Calculated properties

Task: estimate the HSE06 result for As on O's site in monoclinic HfO2 in P21/c (on the O site with 3 Hf neighbours at a mean 2.08 Å, net spin 0 μB at charge +5 and 1 μB at charge +4, in a metastable form at charge +4) (remark: it has rearranged away from the named sites; one charge is never the lowest (negative U); such values missed their lab check).
Answer: emission FWHM at 0 K for electron capture in charge state +5 0.41 eV

Q: What does HISS give for Au_Si in β-Si3N4 (spin state with total moment 0 μB for defect charge -1 and 1 μB for defect charge -2, metastable form of the defect at charge -2) (remark: the spin is unsure; a lower electronic state was found; such values missed their lab check)?
A: The emission FWHM at 0 K for electron capture in charge state -1 is 0.41 eV and the FWHM at 0 K of the luminescence from hole capture by a centre of charge -2 is 0.41 eV.